When the etch step SF6(g) → F (on 1 Al) + SF5 (on 2 Ru), where the SF5 is held only through its F, with no bond from its S to the surface (SF6 breaking its S-F bond) on clean RuAl(110) surface (surface unit cell of 1.00 nm²) is calculated with rev-vdW-DF2//r2SCAN+rVV10 (remark: not checked against measurements; its electronic state is in doubt; r2SCAN+rVV10's magnetism here may be an artefact), the activation barrier (from the adsorbed state) is 0.03 eV, the transition-state energy (relative to the separated reactants) is -0.17 eV, the reverse barrier is 2.96 eV and the overall barrier (largest rise from any state to a later one) is 0.03 eV.

We ran GGA-PBEsol on Nb grown pseudomorphically on the clean TaC(100) surface (remark: the same calculation in r2SCAN+rVV10 missed its lab check on wetting) and found that its energy per atom to add monolayer 1 from the unstrained bulk metal (negative if it wets) is 0.52 eV and its change in surface energy from the first monolayer, against the bulk metal is 0.83 J/m².

When the reaction Mo(PhEt)2 → C16H19Mo* + H* (by C-H scission, on the surface's metal atoms; Mo(PhEt)2 = bis(ethylbenzene)molybdenum) at a full inhibitor layer of butanal (bound by butanal → C4H7O* + ½ H2; 5.6 per nm²), less one molecule per cell, on clean TiN(100) surface (lateral cell area 1.78 nm², under 10 Pa of gas) is calculated with transition-state theory on optB88-vdW//r2SCAN+rVV10 (remark: not checked against measurements; from a constrained structure, not a true saddle; with estimated vibrations), the log10 of the rate constant of the reaction from the adsorbed state in s⁻¹ (250 °C) is -9.9.

We ran r2SCAN + harmonic transition-state theory on an oxygen vacancy close to the interface between amorphous Al2O3 and (-201) β-Ga2O3 (1.4 Å into the amorphous Al2O3 from interface 1, total charge +1, reaction: H in the O vacancy → the vacancy + H on a nearby anion) (remark: one path at one site in one model; only H's modes are counted; no tunnelling; not checked against measurements) and found that its kinetic isotope effect on the forward rate, hydrogen over deuterium (at 125 °C) is 1.7 and its kinetic isotope effect on the forward rate, hydrogen over deuterium (at 400 °C) is 1.5.